At the HSE06 level, a La_Fe (q = 0) center in LaFeCoB2 [#119] (25-atom cell, μ_i = μ_i(pure element)) (remark: doubtful: it includes the strain energy of another functional's geometry) shows a formation energy of 4.83 eV.

According to r2SCAN, a V_Yb (q = 0) center in YbCo2 [#227] (in the cobalt-rich limit, using a cell of 24 atoms) (remark: doubtful: it includes the strain energy of another functional's geometry) has a formation energy of 1.75 eV.

According to r2SCAN, an Al_Au (q = 0) center in Au4Al [#87] (in the gold-rich limit, using a cell of 25 atoms) (remark: doubtful: it includes the strain energy of another functional's geometry) has a formation energy of 0.56 eV.

According to PBEsol, a P_Pd (q = 0) center (4-fold site) in La2Pd4P3 [#5] (36-atom cell, μ_i = μ_i(pure element)) has a formation energy of 2.06 eV.

At the r2SCAN level, a V_Al (q = 0) center (site 4 of 5) in Ga2Al5As7 [#160] (42-atom cell, μ_i = μ_i(pure element)) shows a formation energy of 4.61 eV.

According to PET-OMat-S (machine-learned potential), an Al_i (q = 0) center in Al8PAs5Sb2 [#6] (48-atom cell, μ_i = μ_i(pure element)) has a formation energy of 2.35 eV.

At the PBEsol level, a neutral Mg-on-Pt antisite in SrMgPt2Sn [I-4m2] (25-atom cell, from the pure elements) shows a formation energy of 1.62 eV.

According to AM05, a V_Zr (q = 0) center in HfZr2Ti2N5 [#71] (50-atom cell, μ_i = μ_i(pure element)) (remark: doubtful: it includes the strain energy of another functional's geometry) has a formation energy of 3.57 eV.

According to HSE06+D3(BJ), a V_Zr (q = 0) center (site 1 of 2) in HfZrSe2Te2 [#156] (48-atom cell, μ_i = μ_i(pure element)) (remark: doubtful: it includes the strain energy of another functional's geometry) has a formation energy of 5.78 eV.

According to r2SCAN, a neutral H interstitial in Cu2MnZrS4 [Fmm2] (32-atom cell, from the pure elements) has a formation energy of 0.88 eV.

At the MACE-MPA-0 (machine-learned potential) level, a neutral Ga vacancy (site 2 of 2) in InGaP2 [Cm] (32-atom cell, from the pure elements) shows a formation energy of 2.67 eV.

At the r2SCAN+D4 level, a V_Na (q = 0) center in NaSrAs [#216] (24-atom cell, μ_i = μ_i(pure element)) (remark: doubtful: it includes the strain energy of another functional's geometry) shows a formation energy of 2.11 eV.

At the r2SCAN+D3(BJ) level, a S_Te (q = 0) center in Hf3S2Se2Te2 [#5] (27-atom cell, μ_i = μ_i(pure element)) shows a formation energy of -1.33 eV.

At the HSE06 level, a neutral Au vacancy in SrAuZnSi2 [I-4m2] (25-atom cell, from the pure elements) (remark: doubtful: it includes the strain energy of another functional's geometry) shows a formation energy of 1.59 eV.

According to r2SCAN, a V_Al (q = 0) center in La3AuAl3Si2 [#157] (27-atom cell, μ_i = μ_i(pure element)) has a formation energy of 0.58 eV.

At the PBEsol level, a V_Al (q = 0) center in TaW6Al [#123] (32-atom cell, μ_i = μ_i(pure element)) shows a formation energy of 3.24 eV.